First-principles data

When Mn on Hf's site in HfSiO4 [I41/amd] (charge +2, spin 5/2, about Cs symmetry, nucleus: O with 1 Si at 1.66 Å, 1 Mn at 1.85 Å and 1 Hf at 2.21 Å, 1.85 Å from the atom with the most spin) is calculated with r2SCAN on HSE06 geometries (remark: in a test radical the isotropic part was over 25% off the all-electron value), the isotropic ¹⁷O hyperfine coupling a is 0.23 MHz and the axial ¹⁷O hyperfine coupling b (A∥ = a + 2b) is 2.73 MHz.
We ran RPBE//rev-vdW-DF2 on the reaction RhCl(CO)2* → RhCl(CO)* + CO* on Si-terminated MnP-type RhSi(011) (axes b < a < c) precovered with 20.2 Rh per nm² (1.58 nm² cell) (remark: the surface itself rearranges; an adsorbed state may be short-lived; it may split as it lands) and found that its activation barrier from the adsorbed reactant is 0.13 eV.
When the Si(NHSiH3)(OH)2-NHSiH3 cluster (model of silicon nitride) at the second transition state of aqueous Si-N cleavage by HF with HCl (3 further explicit waters, etchant at 1 mol/L, its parts already together, associative path; at this point: Si-N breaks) is calculated with B3LYP-D4/C-PCM, the Si-N distance (bond to the leaving group) is 2.640 Å and the magnitude of the imaginary frequency is 122 cm-1.
When cleavage through a sheet of Os on Ru sites in the (0001) plane of Ru [P63/mmc] (3.95 Os per nm² or 1 per 4 primitive cells of the plane, neutral cell, cut between atomic planes 2.13 Å apart, with Os on the relaxed surface after cleaving) is calculated with r2SCAN meta-GGA, the work function (of the face with Os) is 5.1 eV.
We ran rev-vdW-DF2 on the band of the symmetric Hf-N stretch of N bonded to two C and Hf (mixed with the rock of CH3 bonded to N; symmetric N-C stretch of CH3 bonded to N; one mode per cell) at the reacting site after the step Ge-H* + Hf(NMe2)4 → Ge-Hf(NMe2)3* + HNMe2 on Ge(100)-(2×1)-H phase with all dimers doubly occupied as H–Ge–Ge–H (slab model with a cell area of 1.3 nm²) (remark: the product may have lower forms) and found that its harmonic wavenumber is 526 cm-1.
We ran r2SCAN+rVV10 on one N2 molecule in amorphous GeSe (at one cell's lowest site, centred 2.87 Å from the nearest atom of the undisturbed glass, closest contact N to Ge 3.07 Å) (remark: not checked against measurements; a learned potential made the glass) and found that its solution energy (from the free gas, negative if bound) is 0.22 eV and its zero-point correction to the solution energy is 0.04 eV.
We ran collision-limit rate theory on PW6B95-D3(BJ)//ωB97X-D3(BJ) on MoH3Cl2 + H2 → MoH4Cl + HCl (gas-phase protonolysis) (remark: the same calculation in ωB97M-V missed its lab check on rates; no saddle was found, and the real rate may be far lower) and found that its log10 of an upper bound on the rate constant in cm³ molecule⁻¹ s⁻¹ (100 °C, high-pressure limit) is -28.8, its log10 of an upper bound on the rate constant in cm³ molecule⁻¹ s⁻¹ (200 °C, high-pressure limit) is -24.4, its log10 of an upper bound on the rate constant in cm³ molecule⁻¹ s⁻¹ (300 °C, high-pressure limit) is -21.5 and its log10 of an upper bound on the rate constant in cm³ molecule⁻¹ s⁻¹ (400 °C, high-pressure limit) is -19.5.
We ran harmonic transition-state theory on optB88-vdW//rev-vdW-DF2 on the reaction Al(Me-amd)Cl* → AlCl* + Me-amd* on Al-terminated NiAl(100) (Me-amd: N,N'-dimethylacetamidinate) (remark: the same calculation in rev-vdW-DF2 missed its lab check on barriers; a lower minimum than the products' lies just after the saddle) and found that its log10 of the backward rate constant in s⁻¹ (300 °C, per site at unit coverages) is 5.8.
When a vacancy–Te defect pair (V_Ga–Te_As) in ZB GaAs (ground-state configuration in each charge state) is calculated with HSE06 hybrid DFT, the change in formation energy at a hydrostatic volume change of -1.5% (charge -2, Fermi level at the valence band top) is -45 meV, the change in formation energy at a hydrostatic volume change of +1.5% (charge -2, Fermi level at the valence band top) is 30 meV, the change in formation energy at -2% biaxial strain in the (001) plane in the most favourable orientation (charge -2, Fermi level at the valence band top) is -255 meV, the change in formation energy at +2% biaxial strain in the (001) plane in the most favourable orientation (charge -2, Fermi level at the valence band top) is -256 meV, the change in formation energy at -1% strain under uniaxial stress along [110] in the most favourable orientation (charge -2, Fermi level at the valence band top) is -141 meV and the change in formation energy at +1% strain under uniaxial stress along [110] in the most favourable orientation (charge -2, Fermi level at the valence band top) is -64 meV.
When an O atom (bonded to 3 Ga and 1 Zn; 2.94 Å from the defect) at an O vacancy holding one H (charge +1; as H on metal; the missing O was bonded to 1 In and 3 Ga; nearest metals Ga at 1.9 Å, Ga at 2.1 Å, Ga at 2.5 Å, In at 2.5 Å and Ga at 3.2 Å) in amorphous In-Ga-Zn-O (In:Ga:Zn = 1:4:1) is calculated with r2SCAN meta-GGA (remark: such values missed their lab check; a learned potential made the glass), the quadrupole coupling C_Q of ¹⁷O is 3.17 MHz and the field-gradient asymmetry η is 0.39.
We ran r2SCAN molecular dynamics on one impact of a neutral 50 eV Ar atom on fluorinated monoclinic HfO2(-111) with 18.3 F per nm², after 4.6 exchanges per nm² of O for 2 F (perpendicular incidence, target point 0.1 Å from the highest Hf, line 1.35 Å from F lying 1.2 Å above the top and 1.67 Å from F lying 1.0 Å above the top, substrate at 0 K) (remark: not checked against measurements; one trajectory, not a mean) and found that its kinetic energy of the reflected Ar is 17.53 eV, its share of its energy that the reflected Ar keeps is 35.1 %, its exit angle of the reflected Ar (from the normal) is 22 degrees and its scattering angle of the reflected Ar (from its incident direction) is 158 degrees.
When the gas-phase dissociative ionization e⁻ + TaF5(AsH3) → TaF4(AsH3)⁺ + F + 2 e⁻ is calculated with CCSD(T)//ωB97X-D3(BJ) (remark: not checked against measurements), the thermochemical threshold energy at 0 K is 12.84 eV.